Relaxed structures from a DFT study of interstitial In near the interface of amorphous Al2O3 on amorphous InGaZn4O7

They can include metastable forms and reference structures, such as a clean host or a free molecule. Learned potentials proposed many of the starting structures, and made any amorphous part.

A periodic cell (Al52Ga11In12O155Zn44, charge +3), relaxed in r2SCAN:
274
Lattice="11 0 0 0 11 0 0 0 25.5228" pbc="T T T"
Zn 0.575 1.331 0.146
Al 10.529 4.671 0.323
Zn 2.339 6.754 0.281
O 8.722 7.73 0.332
Zn 5.146 8.62 0.359
Ga 6.634 0.393 0.522
O 6.984 9.607 0.56
Zn 10.622 7.907 0.683
O 5.675 4.112 0.752
O 3.288 8.842 0.769
In 7.32 5.479 1.002
O 5.896 7.113 1.318
O 3.897 1.764 1.371
Zn 2.861 3.487 1.355
Zn 8.646 2.095 1.528
O 2.912 5.418 1.508
O 10.488 1.47 1.792
O 6.813 1.207 2.146
O 10.728 4.558 2.137
In 7.75 8.318 2.15
O 0.889 7.603 2.207
O 7.883 3.668 2.345
Zn 4.448 6.402 2.416
In 5.803 3.082 2.565
Zn 2.462 8.877 2.629
Zn 1.261 5.726 2.663
O 8.212 6.367 2.697
O 1.726 10.677 2.683
Ga 3.084 0.9 2.83
Zn 10.803 10.806 2.804
O 9.566 9.283 2.957
Zn 0.278 2.798 3.09
O 2.285 2.654 3.273
O 4.916 4.862 3.464
O 3.821 7.842 3.625
O 6.962 9.446 3.669
O 4.378 10.963 3.697
Zn 6.313 0.362 3.82
In 8.979 4.753 3.776
Zn 10.617 7.792 3.766
O 5.282 2.429 4.522
O 1.976 5.464 4.477
Zn 5.287 8.825 4.514
Ga 8.684 9.979 4.593
O 10.321 3.309 4.744
O 10.321 0.145 4.764
In 3.424 3.848 4.77
Zn 5.789 5.759 4.952
O 10.005 6.264 4.998
O 1.006 8.404 5.003
Zn 2.655 7.291 5.131
O 7.674 0.392 5.297
O 7.609 4.988 5.424
Zn 0.95 10.331 5.487
Zn 4.361 0.639 5.582
O 6.421 7.396 5.661
O 9.05 8.595 5.732
In 0.429 4.829 5.795
Zn 9.49 1.572 5.903
Ga 8.2 6.864 5.969
O 2.51 0.334 6.099
O 4.69 4.656 6.188
O 5.033 9.803 6.172
In 6.456 3.24 6.28
O 1.941 3.567 6.62
In 10.793 7.964 6.793
O 3.373 7.736 6.854
Zn 6.658 10.809 6.9
O 5.457 1.444 7.063
Zn 1.614 1.645 7.107
O 8.234 2.412 7.136
Zn 5.465 8.196 7.312
Zn 3.035 9.659 7.309
O 0.676 6.149 7.457
O 0.865 9.595 7.451
O 10.772 1.503 7.568
O 8.915 6.988 7.754
Zn 4.739 5.115 8.06
Zn 2.46 6.827 8.247
O 6.276 3.991 8.31
O 6.783 9.565 8.379
Zn 9.753 2.873 8.527
Ga 2.035 3.869 8.511
Zn 4.298 1.207 8.588
O 5.664 6.748 8.579
Zn 0.109 10.893 8.67
Zn 7.063 2.293 8.81
O 2.635 2.157 8.905
O 3.914 10.324 8.923
Zn 7.303 5.589 8.97
Zn 10.289 5.73 8.969
O 3.154 5.144 9.169
O 8.841 4.474 9.319
In 8.379 8.538 9.255
O 0.444 4.001 9.389
O 9.591 10.168 9.687
O 2.392 7.771 9.856
O 5.743 1.377 9.96
O 8.628 2.044 10.07
Zn 5.728 10.234 10.062
O 10.462 7.182 10.236
O 1.215 0.018 10.273
Zn 5.548 7.304 10.423
O 7.561 7.054 10.457
In 2.885 9.645 10.685
Ga 8.62 0.378 10.826
In 2.19 1.74 10.993
Ga 1.103 7.301 11.043
Ga 8.471 3.686 11.098
Zn 3.487 5.144 11.232
O 7.283 10.245 11.249
O 6.648 3.942 11.324
O 4.798 8.871 11.261
Ga 5.463 2.506 11.371
Zn 0.454 4.416 11.356
Zn 10.853 10.047 11.439
O 3.765 3.226 11.603
Zn 9.03 6.943 11.747
O 3.509 0.351 11.824
O 9.651 4.957 11.817
O 1.718 5.803 12.034
O 4.959 6.159 11.954
O 1.223 8.838 12.046
O 9.793 0.436 12.227
O 0.77 2.696 12.174
O 9.414 8.633 12.658
O 8.474 2.659 12.84
Zn 6.504 5.339 12.752
Zn 4.743 7.856 12.986
Zn 7.763 9.569 13.001
O 5.678 1.637 13.094
Ga 10.212 2.026 13.14
Al 4.173 0.547 13.413
O 8.029 6.217 13.628
Zn 0.027 8.57 13.675
Zn 9.698 5.282 13.773
Zn 4.296 3.327 13.923
O 3.017 7.543 13.872
Al 2.001 6.098 13.987
Ga 7.121 2.472 14.059
O 6.344 8.263 14.145
Zn 1.629 2.668 14.153
O 2.703 4.458 14.22
O 0.231 6.655 14.232
O 6.182 4.105 14.314
O 4.251 9.969 14.286
O 0.261 1.257 14.397
O 3.282 1.663 14.365
O 10.487 3.701 14.376
O 7.193 10.61 14.56
O 1.234 9.615 14.821
Al 2.865 8.947 14.905
Al 7.621 7.3 14.978
Al 5.795 9.713 15.23
Al 0.361 10.989 15.513
O 7.766 1.901 15.7
O 9.105 7.81 15.835
Al 8.118 0.199 15.901
O 9.697 10.436 15.905
Al 5.875 4.763 16.04
O 4.386 5.757 15.983
O 1.854 6.076 16.016
O 4.531 3.298 16.096
Al 10.707 3.763 16.091
Al 2.973 4.468 16.101
Al 0.171 6.729 16.061
O 1.466 3.277 16.237
O 6.977 6.348 16.333
O 5.273 0.104 16.5
O 10.072 5.415 16.576
O 3.197 8.5 16.579
O 6.439 8.926 16.707
Al 4.702 1.734 16.883
Al 9.743 8.999 16.93
O 7.311 4.115 17.034
O 0.877 0.471 17.054
O 0.335 8.231 17.081
O 9.807 2.811 17.204
Al 3.452 6.588 17.31
Al 1.552 1.973 17.462
Al 7.885 2.472 17.489
Al 8.427 5.424 17.452
O 7.732 0.105 17.677
Al 6.449 7.532 17.828
Al 1.921 8.777 17.803
O 3.227 1.509 17.873
O 3.086 4.772 17.894
O 6.019 2.236 18.042
Al 6.07 10.325 17.951
O 5.001 6.664 18.379
O 2.377 7.283 18.585
O 9.422 9.403 18.644
O 7.774 6.635 18.707
O 1.016 2.951 18.852
O 2.156 10.102 18.94
Al 10.13 3.088 19.043
O 9.142 4.6 19.011
O 8.721 1.941 19.104
O 6.008 8.915 19.076
Al 8.914 0.17 19.212
Al 3.255 0.437 19.322
Al 2.338 4.202 19.332
O 5.029 0.222 19.382
Al 5.343 2.903 19.469
O 3.639 2.943 20.026
O 6.062 4.454 20.036
Al 5.121 5.954 19.959
Al 9.932 8.376 19.981
O 1.088 5.329 20.059
Al 8.316 5.633 20.139
O 0.652 8.451 20.241
O 10.619 0.292 20.342
Al 1.995 7.036 20.28
O 3.506 5.625 20.513
Al 5.047 8.664 20.526
Al 1.116 10.199 20.503
O 7.728 10.931 20.524
O 9.518 6.778 20.732
Al 6.089 0.394 20.879
O 2.417 0.471 20.948
O 10.483 3.105 20.909
O 3.333 8.358 20.938
O 5.864 2.167 21.061
O 5.887 7.135 21.125
Al 0.519 4.41 21.423
O 9.195 9.108 21.428
O 5.32 9.988 21.64
Al 10.677 1.541 21.703
Al 3.699 2.722 21.815
Al 6.425 3.768 21.767
O 7.804 5.014 21.779
O 2.226 3.804 22.048
O 1.866 6.73 22.102
Al 8.417 10.542 22.158
Al 3.241 5.458 22.301
Al 9.218 7.561 22.274
O 4.716 4.117 22.476
O 0.874 10.157 22.525
O 9.228 1.116 22.606
Al 3.02 8.117 22.718
Al 2.217 0.414 22.807
O 6.847 0.306 22.942
O 3.761 1.392 23.007
O 0.957 1.811 22.983
Al 6.027 7.098 23.003
O 0.152 4.839 23.077
O 4.254 6.835 23.086
O 7.253 3.222 23.295
O 7.862 7.272 23.273
O 10.594 7.67 23.298
Al 5.236 10.335 23.391
O 3.401 9.786 23.458
Al 7.87 1.634 23.62
Al 7.902 4.908 23.628
Al 0.87 6.447 23.647
Al 10.721 9.407 23.68
Al 1.513 3.556 23.825
O 8.941 9.762 23.792
O 5.997 8.716 23.963
O 2.52 5.249 24.062
O 6.337 5.652 24.131
O 2.007 7.89 24.246
In 4.557 4.631 24.646
Al 7.81 8.661 24.645
O 3.09 3.035 24.857
O 5.117 0.291 24.975
O 2.182 0.409 24.971
Al 2.229 9.55 25.028
Al 3.704 1.381 25.056
O 8.859 4.773 25.136
O 8.023 1.388 25.324
O 0.504 3.279 25.312
O 0.393 9.588 25.309
O 0.367 6.168 25.412

A periodic cell (Al52Ga11In12O155Zn44, charge +3), relaxed in r2SCAN:
274
Lattice="11 0 0 0 11 0 0 0 25.5228" pbc="T T T"
O 8.529 7.747 0.122
O 6.145 3.911 0.246
Zn 3.122 4.406 0.15
Zn 0.448 1.274 0.308
Zn 4.969 8.677 0.268
Ga 6.574 0.398 0.395
Al 10.74 4.607 0.423
Zn 10.477 7.952 0.415
In 7.3 6.005 0.497
Zn 2.163 7.102 0.476
O 7.006 9.68 0.535
In 8.087 3.009 0.555
O 3.133 8.917 0.77
O 5.825 7.306 1.348
O 2.941 5.662 1.477
O 3.897 1.911 1.651
O 6.719 1.302 1.961
O 10.311 1.501 1.984
In 7.711 8.39 2.099
O 10.849 4.506 2.207
O 0.898 7.637 2.151
In 5.576 3.124 2.402
O 8.199 6.319 2.402
Zn 4.452 6.521 2.445
O 7.922 3.454 2.552
Zn 1.341 5.753 2.7
Zn 2.5 8.976 2.678
O 9.544 9.272 2.928
O 1.689 10.707 2.851
Zn 10.809 10.777 2.869
Ga 2.998 0.995 3.032
Zn 8.577 1.625 2.98
Zn 0.313 2.793 3.226
O 4.865 4.865 3.337
O 6.942 9.512 3.632
Zn 6.111 0.439 3.73
In 8.948 4.864 3.714
Zn 10.659 7.809 3.684
O 3.808 7.9 3.686
O 2.136 2.462 3.799
O 4.263 10.909 3.781
O 5.332 2.432 4.389
O 7.907 0.778 4.521
O 1.971 5.491 4.524
Zn 5.354 8.792 4.535
Ga 8.638 10.017 4.53
O 10.331 0.098 4.85
O 10.208 3.348 4.814
In 3.377 3.812 4.796
Zn 5.793 5.658 4.869
O 9.947 6.343 4.943
O 0.956 8.373 5.033
Zn 2.647 7.332 5.181
O 7.604 4.957 5.377
Zn 0.939 10.285 5.506
O 6.339 7.327 5.581
Zn 4.255 0.383 5.706
In 0.387 4.848 5.806
O 8.897 8.684 5.763
Ga 8.108 6.895 5.944
Zn 9.499 1.581 5.968
O 4.675 4.634 6.133
O 5.465 9.894 6.128
In 6.365 3.102 6.186
O 2.434 0.196 6.278
O 1.89 3.595 6.676
In 10.669 7.953 6.757
O 3.377 7.873 6.881
O 5.14 1.521 7.002
Zn 1.607 1.67 7.106
O 7.839 1.711 7.068
Zn 6.675 0.07 7.169
Zn 5.461 8.323 7.343
O 0.636 6.179 7.441
O 0.681 9.566 7.516
O 10.726 1.574 7.605
Zn 2.704 9.603 7.613
O 8.831 6.975 7.721
Zn 4.844 5.126 8
O 6.434 4.021 8.133
Zn 2.485 6.799 8.209
Ga 2.106 3.877 8.546
O 5.707 6.783 8.517
O 6.761 9.616 8.491
Zn 4.249 1.201 8.658
Zn 0.034 10.923 8.721
Zn 10.032 2.868 8.826
O 2.567 2.135 8.925
Zn 7.151 2.392 8.862
Zn 7.41 5.635 8.864
Zn 10.332 5.737 9.005
O 3.89 10.306 8.957
O 3.247 5.17 9.11
O 8.904 4.428 9.273
In 8.37 8.552 9.274
O 0.541 4.07 9.477
O 9.535 10.197 9.738
O 2.301 7.829 9.765
O 5.776 1.417 9.923
O 8.683 2.062 10.112
Zn 5.708 10.243 10.148
O 10.429 7.208 10.233
O 1.194 0.012 10.289
O 7.579 7.026 10.429
Zn 5.568 7.261 10.395
In 2.877 9.62 10.744
Ga 8.585 0.398 10.897
In 2.186 1.721 11.038
Ga 1.087 7.312 11.022
Ga 8.472 3.701 11.147
O 4.788 8.815 11.244
O 6.646 3.941 11.273
Zn 3.504 5.13 11.258
Ga 5.457 2.499 11.377
O 7.226 10.324 11.358
O 3.75 3.21 11.482
Zn 0.486 4.434 11.47
Zn 10.826 10.035 11.477
O 3.575 0.336 11.782
O 9.657 4.97 11.817
Zn 9.01 6.959 11.776
O 4.979 6.148 11.941
O 1.75 5.833 12.01
O 1.233 8.832 12.046
O 0.734 2.674 12.172
O 9.788 0.441 12.263
O 9.446 8.665 12.639
Zn 6.5 5.308 12.758
O 8.458 2.666 12.861
Zn 4.768 7.84 12.994
O 5.682 1.638 13.092
Zn 7.785 9.574 13.054
Ga 10.194 2.024 13.183
Al 4.183 0.541 13.401
O 8.026 6.24 13.588
Zn 0.043 8.579 13.707
Zn 9.684 5.295 13.802
O 3.035 7.546 13.866
Zn 4.321 3.289 14.032
Al 2.03 6.095 14.032
Ga 7.122 2.438 14.105
O 6.37 8.32 14.096
O 3.229 1.675 14.237
Zn 1.6 2.676 14.168
O 2.716 4.436 14.199
O 0.237 6.657 14.207
O 6.188 4.085 14.304
O 4.255 9.987 14.305
O 0.24 1.256 14.433
O 10.491 3.709 14.378
O 7.213 10.655 14.581
O 1.26 9.628 14.832
Al 2.885 8.934 14.929
Al 7.592 7.309 14.962
Al 5.806 9.763 15.238
Al 0.379 10.992 15.558
O 7.813 1.901 15.736
O 9.087 7.798 15.806
Al 8.144 0.194 15.945
O 9.717 10.411 15.923
Al 5.891 4.771 16.037
O 4.352 5.698 15.975
O 1.833 6.025 15.98
Al 0.177 6.705 16.044
O 4.582 3.248 16.122
Al 10.732 3.753 16.1
Al 2.965 4.432 16.123
O 1.479 3.259 16.241
O 6.86 6.358 16.23
O 5.314 0.162 16.526
O 10.086 5.402 16.558
O 3.21 8.417 16.575
O 6.414 8.908 16.676
Al 9.736 8.957 16.937
O 7.373 4.136 16.962
O 0.889 0.515 17.08
Al 4.817 1.786 17.081
O 0.338 8.19 17.054
O 9.843 2.825 17.235
Al 3.495 6.5 17.364
Al 1.585 1.997 17.515
Al 7.938 2.517 17.518
Al 8.494 5.395 17.481
O 7.729 0.052 17.691
Al 6.402 7.471 17.78
Al 1.932 8.653 17.8
O 3.26 1.55 17.913
O 3.068 4.726 17.904
Al 6.069 10.264 17.943
O 6.141 2.333 18.192
O 5.01 6.546 18.404
O 7.756 6.613 18.567
O 2.416 7.195 18.607
O 9.441 9.409 18.632
O 2.225 10.023 18.831
O 1.071 2.94 18.92
O 9.141 4.574 19.044
O 5.908 8.835 19.029
O 8.752 1.906 19.112
Al 10.164 3.078 19.075
Al 8.915 0.134 19.193
Al 3.301 0.363 19.225
O 5.063 0.163 19.288
Al 2.487 4.174 19.437
Al 5.726 3.085 19.71
Al 5.162 5.921 20.041
Al 9.977 8.459 20.003
O 3.922 3.098 20.085
O 6.434 4.685 20.066
O 1.125 5.286 20.054
Al 8.163 5.606 20.106
O 0.699 8.398 20.122
O 10.65 0.235 20.215
Al 1.986 6.96 20.306
Al 1.156 10.132 20.371
O 9.343 6.942 20.455
Al 4.939 8.644 20.494
O 7.705 10.75 20.489
O 3.552 5.57 20.639
Al 6.062 0.322 20.816
O 2.395 0.439 20.769
O 10.49 3.046 20.936
O 3.23 8.327 20.965
O 5.79 7.183 21.141
O 5.885 2.061 21.166
Al 0.571 4.348 21.399
Al 10.703 1.419 21.6
O 9.504 9.136 21.602
O 5.178 9.986 21.59
Al 4.187 2.634 21.822
O 2.187 3.739 22.047
O 8.354 5.532 22.032
O 1.776 6.627 22.137
Al 8.366 10.409 22.134
Al 9.002 7.288 22.158
O 0.899 10.072 22.346
O 9.164 1.089 22.392
Al 3.247 5.344 22.49
Al 2.276 0.326 22.553
Al 2.9 8.071 22.731
O 3.881 1.163 22.778
O 4.686 4.065 22.83
O 6.754 0.255 22.882
O 0.989 1.631 22.925
O 10.798 4.742 22.995
Al 5.896 7.282 22.984
O 7.588 7.943 22.953
O 4.149 6.843 23.148
Al 7.784 1.615 23.295
Al 9.017 4.544 23.267
O 10.385 7.471 23.292
Al 10.571 9.304 23.333
Al 4.975 10.556 23.304
O 7.585 3.372 23.404
O 3.191 9.845 23.468
Al 1.584 3.236 23.744
Al 0.8 6.375 23.675
O 8.924 9.946 23.831
Al 6.045 4.248 23.91
O 5.709 8.897 24.03
O 2.18 5.09 24.079
O 6.439 5.923 24.105
O 1.884 7.87 24.243
Al 7.667 8.897 24.491
O 3.067 2.815 24.739
O 4.975 0.396 25.024
O 7.948 1.315 25.041
Al 2.052 9.61 24.979
O 0.231 9.569 25.078
O 0.427 3.145 25.222
O 9.069 4.634 25.178
O 2.099 0.381 25.425
Al 3.565 1.355 25.514
O 0.287 6.179 25.46

A periodic cell (Al52Ga11In12O155Zn44, charge +3), relaxed in r2SCAN:
274
Lattice="11 0 0 0 11 0 0 0 25.5228" pbc="T T T"
O 5.13 4.152 0.24
O 8.54 7.762 0.197
Zn 0.54 1.317 0.251
Al 10.604 4.579 0.347
Zn 5.04 8.656 0.381
Zn 2.144 6.96 0.499
Zn 10.487 7.912 0.497
Ga 6.562 0.516 0.565
O 7.043 9.787 0.564
In 7.562 5.899 0.727
O 3.161 8.806 0.807
Zn 3.154 3.806 0.905
O 5.916 7.225 1.428
Zn 8.552 2.304 1.497
O 3.865 1.977 1.645
O 2.841 5.541 1.564
O 10.327 1.559 1.797
O 7.672 4.017 2.005
O 6.831 1.393 2.142
O 10.732 4.486 2.131
O 0.79 7.62 2.103
In 7.692 8.495 2.154
Zn 4.386 6.526 2.45
In 5.703 3.248 2.469
O 8.555 6.598 2.564
Zn 1.184 5.739 2.706
Zn 2.319 8.956 2.68
O 1.639 10.759 2.83
Zn 10.71 10.901 2.838
O 9.49 9.39 2.936
Ga 2.976 1.013 3.068
Zn 0.227 2.786 3.19
O 4.756 4.889 3.405
Zn 10.44 7.772 3.644
O 3.724 7.937 3.641
O 6.881 9.636 3.648
O 2.113 2.551 3.698
In 8.871 4.851 3.678
O 4.341 0.069 3.795
Zn 6.271 0.633 3.922
O 5.56 2.511 4.429
O 1.847 5.515 4.519
Zn 5.237 8.925 4.485
Ga 8.601 10.051 4.603
O 10.122 3.374 4.708
O 10.243 0.2 4.779
In 3.265 3.903 4.821
Zn 5.654 5.758 4.932
O 0.865 8.416 4.896
O 9.909 6.29 5.014
Zn 2.538 7.355 5.13
O 7.5 5.041 5.297
O 7.649 0.448 5.39
Zn 0.849 10.319 5.463
O 6.298 7.415 5.575
Zn 4.25 0.528 5.713
O 8.922 8.617 5.69
In 0.279 4.822 5.815
Ga 8.069 6.896 5.932
Zn 9.399 1.584 5.954
O 2.4 0.26 6.164
In 6.437 3.243 6.248
O 4.606 4.64 6.163
O 5.042 9.789 6.199
O 1.814 3.588 6.641
In 10.669 7.928 6.702
O 3.248 7.763 6.856
O 5.361 1.472 7.029
Zn 6.612 10.833 6.953
Zn 1.544 1.647 7.104
O 8.195 2.482 7.178
Zn 5.354 8.216 7.31
O 0.713 9.549 7.429
Zn 2.813 9.622 7.439
O 0.56 6.156 7.457
O 10.705 1.492 7.583
O 8.774 6.98 7.718
Zn 4.686 5.125 8.052
Zn 2.352 6.799 8.236
O 6.246 4.043 8.255
O 6.732 9.596 8.424
Ga 1.983 3.853 8.529
O 5.609 6.77 8.542
Zn 4.26 1.201 8.603
Zn 9.733 2.878 8.569
Zn 0.041 10.876 8.678
Zn 7.033 2.375 8.846
O 2.575 2.135 8.877
Zn 7.295 5.63 8.912
O 3.847 10.318 8.926
Zn 10.248 5.724 9.003
O 3.101 5.147 9.147
In 8.33 8.543 9.241
O 8.794 4.482 9.34
O 0.398 3.997 9.41
O 9.531 10.164 9.706
O 2.329 7.775 9.831
O 5.721 1.386 9.942
O 8.602 2.053 10.094
Zn 5.695 10.239 10.098
O 10.423 7.181 10.249
O 1.175 10.986 10.266
O 7.528 7.058 10.443
Zn 5.518 7.28 10.407
In 2.853 9.619 10.709
Ga 8.579 0.386 10.85
In 2.163 1.705 10.986
Ga 8.447 3.687 11.127
Ga 1.073 7.283 11.05
Zn 3.473 5.111 11.25
O 4.771 8.845 11.25
O 6.62 3.911 11.332
O 7.227 10.293 11.311
Ga 5.427 2.483 11.387
Zn 0.437 4.397 11.384
Zn 10.803 10.003 11.443
O 3.721 3.19 11.499
O 3.511 0.326 11.809
O 9.636 4.949 11.829
Zn 8.989 6.943 11.756
O 4.951 6.136 11.945
O 1.71 5.785 12.031
O 1.206 8.82 12.053
O 9.776 0.42 12.23
O 0.742 2.665 12.164
O 9.418 8.638 12.657
Zn 6.484 5.305 12.765
O 8.471 2.652 12.877
Zn 4.763 7.838 12.984
Zn 7.764 9.571 13.023
O 5.663 1.623 13.114
Ga 10.202 1.995 13.15
Al 4.149 0.535 13.412
O 8.023 6.218 13.602
Zn 0.026 8.563 13.699
Zn 9.691 5.274 13.787
O 3.03 7.528 13.854
Zn 4.337 3.264 14.039
Al 2.023 6.074 13.998
Ga 7.13 2.421 14.103
Zn 1.604 2.682 14.131
O 6.359 8.295 14.117
O 2.745 4.431 14.209
O 0.243 6.647 14.23
O 3.228 1.665 14.299
O 6.208 4.071 14.325
O 4.255 9.98 14.316
O 0.236 1.252 14.428
O 10.529 3.712 14.384
O 7.225 10.62 14.597
O 1.258 9.603 14.832
Al 2.885 8.918 14.907
Al 7.612 7.298 14.961
Al 5.805 9.739 15.242
Al 0.4 10.984 15.541
O 7.802 1.878 15.758
O 9.086 7.813 15.83
Al 8.156 0.173 15.952
Al 5.924 4.755 16.045
O 4.402 5.704 15.977
O 1.871 6.023 15.99
O 9.744 10.421 15.96
O 4.612 3.247 16.147
Al 10.758 3.747 16.1
Al 2.994 4.44 16.106
Al 0.212 6.689 16.055
O 1.507 3.258 16.253
O 6.932 6.336 16.267
O 5.33 0.15 16.556
O 10.116 5.395 16.588
O 3.236 8.419 16.559
O 6.386 8.886 16.699
O 7.391 4.115 17.003
Al 9.767 8.954 16.95
O 0.97 0.476 17.057
Al 4.848 1.781 17.089
O 0.363 8.177 17.073
O 9.872 2.806 17.235
Al 3.535 6.516 17.346
Al 1.627 1.973 17.491
Al 7.961 2.495 17.525
Al 8.512 5.389 17.489
O 7.755 0.012 17.709
Al 6.461 7.458 17.794
Al 1.966 8.669 17.775
O 3.114 4.735 17.891
O 3.299 1.558 17.957
Al 6.096 10.237 17.954
O 6.159 2.307 18.237
O 5.05 6.569 18.411
O 7.792 6.588 18.616
O 2.46 7.216 18.6
O 9.484 9.384 18.663
O 1.104 2.914 18.914
O 2.261 10.006 18.858
O 8.793 1.872 19.113
Al 10.189 3.042 19.068
O 9.187 4.546 19.067
O 6.021 8.823 19.087
Al 8.952 0.105 19.2
Al 3.337 0.344 19.242
O 5.09 0.11 19.327
Al 2.503 4.127 19.368
Al 5.736 3.097 19.734
Al 5.248 5.955 20.04
Al 10.033 8.434 20.029
O 3.927 3.131 20.137
O 6.47 4.681 20.098
O 1.215 5.263 20.068
Al 8.229 5.579 20.138
O 10.73 0.204 20.212
O 0.759 8.375 20.181
Al 2.052 6.978 20.287
Al 1.22 10.11 20.404
O 9.427 6.904 20.481
O 7.76 10.784 20.535
O 3.626 5.623 20.607
Al 5.053 8.674 20.551
O 2.481 0.407 20.815
Al 6.114 0.35 20.815
O 10.544 2.995 20.951
O 3.344 8.323 21.019
O 5.867 2.061 21.19
O 5.855 7.182 21.213
Al 0.618 4.3 21.369
Al 10.818 1.364 21.608
O 9.517 9.1 21.627
O 5.318 10.005 21.668
Al 4.221 2.626 21.871
O 2.225 3.747 22.091
O 8.406 5.534 22.076
O 1.866 6.628 22.143
Al 9.069 7.266 22.186
Al 8.405 10.373 22.162
Al 3.178 5.32 22.305
O 0.968 10.045 22.378
O 9.399 0.887 22.501
Al 2.356 0.293 22.605
Al 2.979 8.077 22.766
O 3.947 1.166 22.868
O 1.093 1.62 22.924
O 4.707 4.082 22.928
O 6.9 0.268 23.026
O 10.973 4.793 22.971
Al 6.029 7.234 23.041
O 8.097 3.132 23.063
O 7.679 7.864 23.069
Al 9.193 4.52 23.233
O 4.239 6.751 23.233
O 10.462 7.483 23.282
Al 10.616 9.306 23.377
Al 5.093 10.548 23.385
Al 8.134 1.443 23.538
O 3.282 9.809 23.503
Al 0.849 6.411 23.67
Al 1.63 3.229 23.787
O 8.953 9.934 23.905
O 2.591 5.14 24.149
O 5.764 8.836 24.097
In 6.492 3.681 24.179
O 6.263 5.849 24.317
O 1.975 7.82 24.254
Al 4.432 5.288 24.418
Al 7.697 8.889 24.576
O 2.943 2.73 24.847
O 8.996 4.737 25.038
Al 2.097 9.527 25.023
O 5.007 0.355 25.116
O 0.367 3.17 25.117
O 0.283 9.487 25.089
O 7.641 1.802 25.213
O 2.123 0.289 25.435
O 0.346 6.101 25.401
Al 3.567 1.276 25.51
